First-principles data

compound, space group, theory, enthalpy of formation [eV per atom], expt.
monoclinic Si₃O₅(OH)₂, "C2, #5", r2SCAN+rVV10, -2.53, -
tetragonal PuAsTe, "P4/nmm, #129", r2SCAN+rVV10, -1.14, -
orthorhombic Ho₃Pd₄Ge₄, "Immm, #71", r²SCAN, -0.96, -
monoclinic LiIn₂SbO₆, "P2₁, #4", r²SCAN, -1.83, -
cubic VRu₄Be₃, "Im3̄m, #229", r²SCAN, -0.26, -
monoclinic K₂SbAs₃Te₂, "P2₁/m, #11", r2SCAN+rVV10, -0.52, -
Ra3Bi2O6, Cmcm, r²SCAN, -2.11, -
cubic AgCo₈S₈, "Fm3̄m, #225", r²SCAN, -0.36, -
monoclinic YNi₃As₂, "C2/m, #12", r²SCAN, -0.76, -
hexagonal KCuSe, "P6₃/mmc, #194", vdW-DF3-opt2, -0.71, -
orthorhombic BaSc₂O₄, "Cmcm, #63", GGA-PBE, -3.21, -
TlLaS4, P4/nbm, r²SCAN, -1.16, -
orthorhombic Na₂Ni₂TeO₆, "Pnma, #62", r2SCAN+U, -1.55, -
cubic PtBr₄, "I4̄3m, #217", r2SCAN+rVV10, -0.23, PtBr4 (Pbca): formation enthalpy -156.5 kJ/mol (298 K)
Tl2PtBr4, P4/mmm, r2SCAN+rVV10, -0.67, -
beta-Nb₂C, -, r2SCAN+rVV10, -0.58, Nb2C (phase not stated): formation enthalpy -45.4 kcal/mol (298 K)